Calculated properties

formula	symmetry	theory	remark	result
(001) triclinic Sr3Cu2Mo4O16 surface	P-1	r2SCAN	on (001), with the saddle 0.50 eV below the gas	barrier to splitting gaseous H2S in r2SCAN 0.00 eV
(001) monoclinic MnPd3Cd2 surface	P2/m	r2SCAN	on (001), S next to Cd and Pd, H to Pd	barrier to splitting gaseous H2S in r2SCAN 0.14 eV; barrier to splitting adsorbed H2S in r2SCAN 0.39 eV; transition-state energy for splitting H2S in r2SCAN 0.14 eV; energy of H2S's fragments side by side in r2SCAN -0.68 eV